Computed values

Q: What does r²SCAN+rVV10 give for a full inhibitor layer of phenol (bound by phenol → C6H5O* + ½ H2) on bare TiN(100) (1.78 nm² cell, 5.6 molecules per nm²) (remark: this method missed its lab check on layers' densities and losses; its electronic state is in doubt)?
A: The reaction energy per molecule, averaged over the layer is -1.62 eV.